Calculated properties

Formula & System & Method & Remark & Ground-state q_Bader(Al) [e] & Bader atomic charge q(Al) in the core-hole final state, hole charge counted [e] \\
\hline
bare (0001) surface of α-Al2O3 & surface Al atom (bonded to 3 O, and to I of the adsorbate; 0.2 Å above the adsorbate-free surface's top heavy atom) beside intact adsorbed HI, θ = 0.73 nm⁻² & r2SCAN on r2SCAN+rVV10 geometries & at best metastable, as a reacted form is lower & 2.44 & 2.78 \\
clean AlN(10-10) & surface Al atom (bonded to 3 N, and to O of the adsorbate; level with the adsorbate-free surface's top heavy atom; Al-N 1.78 to 1.87 Å, Al-adsorbate O 1.97 Å) beside intact adsorbed CoCp(CO)2, θ = 1.08 nm⁻² & r2SCAN on r2SCAN+rVV10 geometries & - & 2.40 & 2.70 \\